{"formula": "Ba4OSe3", "sg": "R-3m", "xc": "r2SCAN", "remark": "without LO-TO splitting", "top optical phonon [cm⁻¹]": 272}
{"formula": "Ba3Cr2S6", "sg": "#139", "xc": "PBEsol", "remark": "without LO-TO splitting", "top optical phonon [cm⁻¹]": 401}
{"formula": "AgHg2BSe4", "sg": "#82", "case": "+1.6% (001) biaxial strain", "xc": "PBEsol", "remark": "without LO-TO splitting", "top optical phonon [cm⁻¹]": 531}
{"formula": "Hg5S4Se", "sg": "#8", "xc": "PBEsol", "remark": "without LO-TO splitting", "top optical phonon [cm⁻¹]": 280}